Compound, Case, Functional, Isotropic hyperfine parameter a for ¹⁷O [MHz], Uniaxial hyperfine constant b of the oxygen-17 nucleus (A∥ = a + 2b) [MHz], eQV_zz/h at the ¹⁷O nucleus [MHz], EFG asymmetry parameter η, net unpaired spin inside the atomic Voronoi polyhedron [electrons], l = 0 projected spin population in the atom's PAW sphere [electrons]
m-hafnium(IV) oxide, "tantalum interstitial, charge +2, spin 1/2, about C1 symmetry, nucleus: O with 4 Hf at 2.13 to 2.25 Å, 3.37 Å from the atom with the most spin", HSE06, -10.8, -2.53, -0.93, 0.12, 0.035, 0.001